rev-vdW-DF2//r2SCAN+rVV10 gives the reaction PH3(g) → PH2* + H* (dissociative adsorption) at the two atoms of one dimer (bare Si and bare Si) on otherwise H-covered 3C-SiC(001)-2×1 (1.52 nm² cell) (remark: not checked against measurements) an adsorption energy before reaction (negative if bound) of -1.02 eV and an E(product) − E(separated reactants) of -2.95 eV.
r2SCAN with half a core hole predicts that an O atom (neighbours Zn at 1.98 Å (which has 5 O), In at 2.06 Å (5 O), In at 2.11 Å (5 O)) in amorphous InGaZnO_x (In/Ga/Zn molar ratio 4/1/1) (quenched configuration 7, free of defects, after an energy-lowering rearrangement, broadening width 1 eV, measured ZnO peak used as the energy calibration standard) (remark: such values missed their lab check; a learned potential made the glass) has an O K-edge absorption threshold (taken at a cross-section of 0.25 Mb) of 531.13 eV, a normalized first moment of the O K-edge XAS spectrum over 528–548 eV of 538.47 eV, a location of the 1st of 3 maxima in the O K-edge absorption cross-section of 534.4 eV, an E_peak (O K-edge XAS, 2nd of 3 peaks) of 537.5 eV and an energy of the 3rd of 3 peaks in the O K-edge XAS spectrum of 543.9 eV.
r2SCAN+rVV10 gives a surface Ir atom (bonded to 9 Ir, and to C and Ni of the adsorbate; 0.2 Å above the adsorbate-free surface's top heavy atom; one of 2 alike) beside the adsorbed product of the step Ni(CO)4 → Ni(CO)3* + CO* on Ir(111) (clean surface) (adsorbate coverage of 0.98 per nm²) (remark: the product may have lower forms) a minimum Ir–Ir bond length of 2.69 Å, a largest bond length d(Ir–Ir) of 2.84 Å, a bond length between surface Ir and adsorbate C of 1.92 Å and a bond length between surface Ir and adsorbate Ni of 2.56 Å.
r2SCAN-D4/SMD//B3LYP-D4 gives acidic H3O⁺-promoted hydrolysis of Ge(GeH3)3-GeH3 in water breaking the Ge-Ge bond (cluster model of Ge) (explicit solvation +3 H2O, 1 M etchant, an alternative to the best path found, dissociative) (remark: this method missed its lab check; rough, as a constrained structure stands in for a saddle; ωB97M-V's barriers for Ge and SiGe are far above those from measured etch rates) a Gibbs energy of activation at 25 °C taken as the largest increase from the reactants or any preceding minimum of 183.2 kJ/mol.
r2SCAN+rVV10 predicts that a surface Si atom (bonded to H and 3 O; 1.4 Å below the adsorbate-free surface's top heavy atom) beside reacted SiH3(NMe2) (split into C2H8NSi (on O) and H (on Si)) on dried a-SiO2 with strained, exposed Si atoms and 1.4 free OH groups per nm² (adsorbate coverage of 0.69 per nm²) (remark: one small patch, and a learned potential made the glass; the surface is metastable, as it has a lower form; other products may be lower) has a Si–H bond length of 1.47 Å, a shortest Si–O bond of 1.62 Å and a largest bonded Si–O distance of 1.64 Å.
r2SCAN gives Ge at the Σ13 (510)[001] symmetric tilt grain boundary in bcc Mo (1 solute atom per 0.76 nm²) (remark: only its sign was checked against measurements) a free-surface minus interface segregation energy per solute atom (Rice-Wang, negative = embrittling), with the most stable site on either fracture surface of -1.39 eV and a change in ideal work of separation per area, solute in its most stable free-surface site on either side of -0.29 J/m².
LAK on r2SCAN geometries predicts that an O atom (bonded to 1 Ga and 2 Zn; to 1 Ga and 3 Zn without the defect; 3.89 Å from the defect) at interstitial H (charge +1; as a hydroxyl; nearest metals Zn at 2.4 Å, In at 2.5 Å, Zn at 2.5 Å, In at 2.6 Å and Zn at 2.7 Å) in amorphous InGaZnO_x (In/Ga/Zn molar ratio 1/1/4) (remark: such values missed their lab check; a learned potential made the glass; includes a lasting rearrangement of the glass) has a nuclear quadrupole coupling constant C_Q of ¹⁷O of 3.82 MHz.
r2SCAN gives an extra B atom in amorphous TiSi (in one cell, at the highest saddle of the easiest endless path, with nearby atoms Si 1.93, Si 2.01, Ti 2.27, Ti 2.38, Ti 2.42, Ti 2.58, Ti 2.85 Å away, without zero-point energy) (remark: not checked against measurements; for H in metallic glasses such barriers are mostly above the measured ones; a learned potential made the glass) an activation energy for B permeation per atom, with respect to α-rhombohedral B of 1.44 eV and an E_a for diffusion of 2.20 eV.
PBEsol with a finer k-mesh on r2SCAN+rVV10 geometries predicts that a shorted metal-ferroelectric-metal structure of Pca2_1 Hf0.5Zr0.5O2(001) with O-terminated RuO2(100) as top and bottom electrodes (8 cation planes thick, ordered alloy, rutile RuO2 strained to fit the film, abrupt single-domain model, polarization counted from cubic fluorite, with 1 O added for each outermost cation at its top interface, polarized away from the top interface) (remark: not checked against measurements; an energy is sensitive to spin; the reference film became distorted at an interface; includes any change in the interface's reconstruction) has a ΔE vs. stoichiometric interface (ref. O2, 0 K, no correction) of 0.51 eV per O added.
DD-r2SCAN gives Sc on Al's site next to interstitial H in wurtzite AlN [P63mc] (in its lowest form at each charge) (remark: not checked against measurements) a ΔV_rel (q = -1, E_F = E_V) of 10.8 Å^3, a trace of the relaxation volume tensor for q = -1, E_F at the CBM of 3.7 Å^3, a sensitivity of the defect formation energy to biaxial tensile strain in the (001) plane, charge state -1, electron chemical potential at the VBM of -319 meV/%, a lowest slope of formation energy vs. tensile strain among defect orientations, uniaxial stress along [100], charge -1, Fermi level at the valence band maximum of -123 meV/% and an upper limit over orientations of the formation energy vs. tensile strain slope, uniaxial stress along [100], charge -1, Fermi energy at the valence band edge of -95 meV/%.
HSE06 predicts that Gd-doped tetragonal (P42/nmc) Hf0.75Zr0.25O2 with Gd on 12.5% of cation sites and compensating vacancies on 3.12% of O sites (σ = 0, single SQS configuration, Hf21Zr7Gd4O62) (remark: the same calculation in r2SCAN+rVV10 missed its lab check; the tetragonal cell is distorted, and is tetragonal only on average; the cell is held, and may deform if free; linear only in small fields; nearer to cubic than to tetragonal) has an ε_r^S (static, mean) of 26.7, a lowest eigenvalue of the clamped static dielectric tensor of 24.4, an intermediate principal value of the clamped static dielectric tensor of 26.6 and a largest principal static dielectric constant at fixed strain of 28.9.
HSE06 gives a carbon dopant on an oxygen site next to a zirconium dopant on a gallium site in beta-Ga2O3 [C2/m, no. 12] (lowest-energy structure taken separately for each charge) (remark: the pair may not be bound; not checked against measurements) a ΔE_form at ε_vol = -1.5% (hydrostatic), q = +1, E_F at VBM of 197 meV, a ΔE_form at ε_vol = +1.5% (hydrostatic), q = +1, E_F at VBM of -195 meV, an E_form(ε_biax = -2%) − E_form(ε_biax = 0), (001) plane, q = +1, E_F = E_V of 764 meV, an E_form(ε_biax = +2%) − E_form(ε_biax = 0), (001) plane, q = +1, E_F = E_V of -617 meV, a formation energy relative to the unstrained crystal at -1% strain under [100] uniaxial stress, charge +1, Fermi energy at the valence band edge of 134 meV and a formation energy relative to the unstrained crystal at +1% strain under [100] uniaxial stress, charge +1, Fermi energy at the valence band edge of -126 meV.
ωB97M-V/SMD//B3LYP-D4 predicts that the first transition state in the aqueous cleavage of the Ge-Ge bond of GeH2-Ge on an edge of a ten-atom cage cut from germanium and capped with H, as on a (100) face (a cluster model of germanium) by OH⁻ (3 further explicit waters, etchant at 1 mol/L, direct path with no adduct; at this point: Ge-O forms, Ge-Ge breaks and H transfer) has a WBI of the Ge–Ge bond to the leaving group of 0.58, an IAO net charge q(Ge) of the central atom of 0.47 e, an IAO charge on the leaving Ge of -0.20 e and a Wiberg bond index (WBI) for the incipient Ge–O bond of 0.40.
transition-state theory with Eckart tunneling on r2SCAN-D4//ωB97X-D3(BJ) predicts that the gas-phase protolysis of (cyclopentadienyl)(1,5-cyclooctadiene)iridium, Ir(cod)Cp + CH3OH → Ir(CH3O)(cod) + CpH (cod: 1,5-cyclooctadiene) (remark: the same calculation in ωB97M-V missed its lab check on rates) has a base-10 logarithm of the limiting high-pressure rate constant k_∞ in cm³ molecule⁻¹ s⁻¹ at 100 °C of -31.6, a base-10 logarithm of the limiting high-pressure rate constant k_∞ in cm³ molecule⁻¹ s⁻¹ at 200 °C of -26.7, a base-10 logarithm of the limiting high-pressure rate constant k_∞ in cm³ molecule⁻¹ s⁻¹ at 300 °C of -23.5 and a base-10 logarithm of the limiting high-pressure rate constant k_∞ in cm³ molecule⁻¹ s⁻¹ at 400 °C of -21.4.
binary-encounter-Bethe (BEB) theory on G0W0 levels//ωB97X-D3(BJ) gives gaseous EtCpH (name: 1-ethylcyclopentadiene) (remark: not checked against measurements) an electron-impact TICS at 10 eV of 0.388 Å², an electron-impact TICS at 12 eV of 0.966 Å², an electron-impact TICS at 15 eV of 2.85 Å², an electron-impact TICS at 20 eV of 6.87 Å², an electron-impact TICS at 30 eV of 12.8 Å² and an electron-impact TICS at 50 eV of 17.5 Å².
r2SCAN+rVV10 predicts that one Ne atom in amorphous phase of GeS2 (energetically preferred site in one glass model, centered 3.21 Å from the nearest atom of the unperturbed network, closest approach Ne–S at 3.21 Å) (remark: not checked against measurements; a learned potential made the glass) has a solution energy E_sol (gas-phase reference, negative = bound) of -0.12 eV and a ZPE term in the dissolution energy of 0.01 eV.